First-principles data

Formula & Symmetry & System & Method & Remark & Transition level above valence band (+1/0) [eV] & Pressure coefficient of the transition level's height above the valence band (+1/0) [meV/GPa] & Pressure coefficient of the transition level's depth below the conduction band (+1/0) [meV/GPa] \\
\hline
α-alumina & R$\bar{3}$c & Hf$_{\mathrm{Al}}$–F$_{\mathrm{O}}$ complex, lowest-energy configuration for each charge state & DD-r2SCAN & its two charges lie on unlike sites or axes; not checked against measurements & 7.78 & 28 & 23 \\